First-principles data

Compound	Space group	Theory	Result
tetragonal BaSr2Cd	No. 139	HSE	elastic tensor component C33 22.44 GPa; elastic tensor component C44 10.47 GPa; Voigt-Reuss-Hill Poisson ratio ν_VRH 0.222; polycrystalline longitudinal elastic wave velocity v_l 2.724 km/s; polycrystalline shear wave velocity 1.627 km/s; Debye temperature (elastic) 147.8 K
tetragonal Cs4TlBr5	No. 79	GGA-PBEsol	elastic tensor component C33 26.33 GPa; elastic tensor component C44 2.86 GPa; Voigt-Reuss-Hill Poisson ratio ν_VRH 0.308; polycrystalline longitudinal elastic wave velocity v_l 2.175 km/s; polycrystalline shear wave velocity 1.146 km/s; Debye temperature (elastic) 107.8 K
rhombohedral InScO3	No. 161	GGA-PBEsol	elastic tensor component C33 229.0 GPa; elastic tensor component C44 71.18 GPa; Voigt-Reuss-Hill Poisson ratio ν_VRH 0.323; polycrystalline longitudinal elastic wave velocity v_l 6.898 km/s; polycrystalline shear wave velocity 3.528 km/s; Debye temperature (elastic) 511.2 K
trigonal LaYCu2Si2	No. 164	GGA-PBEsol	elastic tensor component C33 111.9 GPa; elastic tensor component C44 64.48 GPa; unscreened plasma energy averaged over polarisation directions 2.883 eV; in-plane Drude plasma frequency 3.186 eV; ω_p ∥ c 2.155 eV; orientationally averaged ρλ figure of merit 27.52 10⁻¹⁶ Ω m²